Computed values

According to r²SCAN, an O atom (neighbours Ga at 1.91 Å (which has 4 O), Zn at 1.92 Å (2 O), Zn at 2.12 Å (4 O), In at 2.27 Å (6 O); 3.37 Å from the defect) at an O vacancy holding one H (charge 0; as H on metal; the missing O was bonded to 1 In and 2 Zn; nearest metals Zn at 1.5 Å, Zn at 2.2 Å, In at 2.3 Å, Ga at 3.0 Å and Zn at 3.4 Å) in InGaZnO4 in a low-density amorphous state at 5.53 g/cm³ (remark: not checked against measurements; a learned potential made the glass; it may ionize in a larger cell; this form is never the stable one in HSE06) has a ¹⁷O isotropic hyperfine coupling constant of -54.9 MHz, an oxygen-17 principal hyperfine parameter A of smallest magnitude of -48.3 MHz, a ¹⁷O hyperfine tensor eigenvalue of second-largest magnitude of -48.7 MHz and a principal value of A(¹⁷O) with the largest magnitude of -67.5 MHz.
At the r²SCAN molecular dynamics level, the recoil ejection of Ge from the surface of Si0.5Ge0.5(100)-(2×1) with one H on each dimer atom, then H replaced by F at 4.9 per nm² (kick along the outward normal to the Ge atom, which has 2 Ge-Si and 1 Ge-Ge bonds to the surface and lies 2.62 Å below the highest atom, 1.22 nm² cell at 0 K, one trajectory after a recoil of 7.486 eV) shows a sphere-integrated magnetic moment on the Ge after 11.8 fs of 0.00 μ_B, a sphere-integrated magnetic moment on the Ge after 23.8 fs of 0.00 μ_B, a sphere-integrated magnetic moment on the Ge after 38.8 fs of 0.00 μ_B, a sphere-integrated magnetic moment on the Ge after 56.8 fs of 0.50 μ_B, a sphere-integrated magnetic moment on the Ge after 79.3 fs of 0.62 μ_B and a sphere-integrated magnetic moment on the Ge after 104.8 fs of 0.68 μ_B.